First-principles data

With PBE0-D3(BJ), we obtain for gaseous TaCl3 (remark: a ground state's spin is unsure) an energy of the triplet relative to the broken-symmetry singlet of -4.2 kJ/mol.